Calculated properties

| Formula | Symmetry | Case | Functional | Remark | Result |
|---|---|---|---|---|---|
| Cu2AlBSe4 | I-4 | - | r²SCAN | - | D_calc 5.196 g/cm3; mean NN distance 2.208 Å; lattice parameter a 5.424 Å; lattice parameter c 10.44 Å; ⟨d⟩ from the Al site to its 4 NNs 2.400 Å |
| YZrIn4 | F-43m | - | PET-MAD-S 1.6 (machine-learned potential) | - | polycrystalline P-wave velocity 3.938 km s⁻¹; aggregate shear-wave velocity VS 2.143 km s⁻¹; ΘD (elastic) 248.5 K |
| Ti2RuZn | P4/mmm | +1% uniaxial strain along [001] | MS1 | - | electronic density of states near the Fermi level (within about 0.2 eV) 0.386 states/eV per atom; mean carrier speed at the Fermi energy 3.119 10⁵ m/s; strain energy 0.437 meV atom⁻¹; longitudinal stress in uniaxial tension (+) or compression (−) 1.136 GPa |
| AgZn2InO4 | I-42m | -3% uniaxial strain along [110] | r²SCAN | without LO-TO splitting | top zone-centre optical mode 580 cm⁻¹ |